{"formula": "BaAs2O6", "sg": "P6_3/mcm, hexagonal", "xc": "r²SCAN", "vibrational free energy (50 K) [meV/atom]": 77, "vibrational free energy (100 K) [meV/atom]": 75, "vibrational free energy (200 K) [meV/atom]": 67, "vibrational free energy (298 K) [meV/atom]": 52, "vibrational free energy (600 K) [meV/atom]": -26, "vibrational free energy (1000 K) [meV/atom]": -184}
{"formula": "Ga2GeO5", "sg": "Cmcm", "xc": "r²SCAN", "vibrational free energy (50 K) [meV/atom]": 74, "vibrational free energy (100 K) [meV/atom]": 73, "vibrational free energy (200 K) [meV/atom]": 65, "vibrational free energy (298 K) [meV/atom]": 51, "vibrational free energy (600 K) [meV/atom]": -29, "vibrational free energy (1000 K) [meV/atom]": -188}